First-principles data

PrInTe2 in R-3m, No. 166, start: HSE06 by G0W0 from HSE06 (remark: 4f levels left out) → least direct gap by G0W0 from HSE06 1.71 eV, excess of the least direct gap over the band gap by G0W0 from HSE06 1.07 eV
Ge3TeSe2 in C2/m, start: HSE06 by G0W0 from HSE06 → least direct gap by G0W0 from HSE06 0.52 eV, excess of the least direct gap over the band gap by G0W0 from HSE06 0.20 eV
ordered Hg0.5Cd0.5Te0.5Se0.5 in R3m, No. 160, start: HSE06 by G0W0 from HSE06 → least direct gap by G0W0 from HSE06 0.71 eV, excess of the least direct gap over the band gap by G0W0 from HSE06 0.00 eV
chalcopyrite CuAlTe2, start: HSE06 by G0W0 from HSE06 → least direct gap by G0W0 from HSE06 2.44 eV, excess of the least direct gap over the band gap by G0W0 from HSE06 0.00 eV [observed: band gap = 2.06 eV (chalcopyrite, 300 K)]
HfTaN3 in Pnma, No. 62, start: HSE06 by G0W0 from HSE06 → least direct gap by G0W0 from HSE06 0.62 eV, excess of the least direct gap over the band gap by G0W0 from HSE06 0.00 eV